When Pd₂Si₃ in P6₃/mmc, No. 194 is calculated with r2SCAN+rVV10, the density of states within about 0.2 eV of the Fermi level is 0.256 states/eV per atom.
When CuHg₂InSe₄ in I-42m, No. 121 is calculated with PET-OMat-S (machine-learned potential), the volume is 28.0 Å³ per atom.
When BaZnGe in P6₃/mmc, No. 194 is calculated with DFT (LDA), the density of states within about 0.2 eV of the Fermi level is 0.334 states/eV per atom.
We ran evGW0@r2SCAN on ScGaN₂ in R-3m, No. 166 (+0.8% [11-20] uniaxial strain) and found that its calculated smallest direct gap is 4.234 eV.